First-principles data

Q: What does PBE give for MnPt$_{2}$Al in Fm$\bar{3}$m, no. 225?
A: The formation energy is -0.69 eV/atom.

Task: estimate the r2SCAN result for Ti$_{3}$CN$_{2}$ in C2/m, no. 12 (remark: doubtful: it includes the strain energy of another functional's geometry).
Answer: formation energy -1.69 eV/atom

Q: What does PBE give for ordered PbS$_{0.5}$Se$_{0.5}$ in P$\bar{4}$m2, no. 115?
A: The formation energy is -0.43 eV/atom.

Task: estimate the PBE+D3 result for Hg$_{2}$SnF$_{6}$ in P$\bar{3}$1m, no. 162 (remark: doubtful: it includes the strain energy of another functional's geometry).
Answer: formation energy -1.71 eV/atom

Q: What does PBE give for RuPtPd$_{4}$Si$_{6}$ in I$\bar{4}$2m, no. 121 (remark: doubtful: it includes the strain energy of another functional's geometry)?
A: The formation energy is -0.10 eV/atom.

Q: What does LDA give for TaMoS$_{3}$Se in P3m1, no. 156 (remark: doubtful: it includes the strain energy of another functional's geometry)?
A: The formation energy is -1.06 eV/atom.

Task: estimate the MACE-MPA-0 (machine-learned potential) result for ordered Ga$_{0.5}$Al$_{0.5}$As$_{0.5}$Sb$_{0.5}$ in R3m, no. 160.
Answer: formation energy -0.28 eV/atom

Task: estimate the r2SCAN result for MoTaS$_{2}$Se$_{2}$ in P3m1, no. 156 (remark: doubtful: it includes the strain energy of another functional's geometry).
Answer: formation energy -0.94 eV/atom